Calculations on a Ga atom (bonded to 4 O; 3.74 Å from the defect) at an O vacancy holding two H (charge 0; as two H on metals; the missing O was bonded to 3 In and 1 Zn; nearest metals Zn at 1.9 Å, In at 2.2 Å, In at 2.2 Å, In at 2.3 Å and Ga at 3.1 Å) in amorphous InGaZnO4 (cooled at 3 K/ps) with DFT (r2SCAN) (remark: such values missed their lab check; a learned potential made the glass) yield a ⁷¹Ga quadrupole coupling C_Q (eQV_zz/h) of 14.4 MHz and a quadrupolar asymmetry of 0.54.